Simulation summary

Ba₃Sr₂As₃ [P6₃/mcm] / r²SCAN+rVV10 / density 4.90 g/cm³